Simulation summary

a B1-MgO/B1-BeO (001) superlattice (5 and 1 cation planes in turn, stress-free, space group P21, pseudocubic axes a ≤ b) was studied in DFT-PBEsol (remark: not checked against measurements; functionals give different space groups), where its lattice constant a equals 4.226 Å, its lattice constant b equals 4.232 Å, its lattice constant c equals 4.080 Å, its volume per formula unit equals 18.24 Å³ and its largest deviation of a cell angle from 90° equals 0.4 degrees.
Within LC-ωPBE-D3(BJ)/SMD//B3LYP-D4, the H₃O⁺-assisted cleavage of the Si–N bond of Si(OH)₃-NHSiH₃ (a Si3N4 model cluster) by H₃PO₄ in water (3 further explicit waters, etchant at 1 mol/L, its parts already together, associative path) (remark: this method missed its lab check) is found to have a Gibbs energy of the reactant complex relative to the separated reactants (25 °C) of 5.5 kJ/mol, a Gibbs energy of the first transition state relative to the separated reactants (Si-O forms, 25 °C) of 31.0 kJ/mol, a Gibbs energy of the intermediate relative to the separated reactants (adduct, 25 °C) of -8.1 kJ/mol, a Gibbs energy of the second transition state relative to the separated reactants (Si-N breaks, 25 °C) of 10.8 kJ/mol and a Gibbs energy of the product complex relative to the separated reactants (25 °C) of -54.0 kJ/mol.
the gas-phase reaction CoF2 + SiH4 → CoHF + SiH3F was studied in transition-state theory on CCSD(T)//PBE0-D3(BJ) (remark: not checked against measurements; the program warned about an electronic state; oxidative addition wasn't searched), where its log10 of the rate per molecule in s⁻¹ under 100 Pa of the co-reactant (200 °C) equals 4.4, its log10 of the rate per molecule in s⁻¹ under 100 Pa of the co-reactant (300 °C) equals 4.3 and its log10 of the rate per molecule in s⁻¹ under 100 Pa of the co-reactant (400 °C) equals 4.3.
the proton-assisted ligand exchange of aqueous [Hf(OH)₄(H₂O)₂] with Br⁻ ([Hf(OH)₄(H₂O)₂] + Br⁻ + H⁺ ⇌ [HfBr(OH)₃(H₂O)₂] + H₂O) was studied in PBE0-D3(BJ)/SMD//B3LYP-D4 with no outer waters and a literature proton hydration energy (remark: not checked against measurements, and ωB97M-V/SMD's mean absolute error on binding constants is 8.1 log units), where its log10 of the equilibrium constant at 25 °C equals 8.8.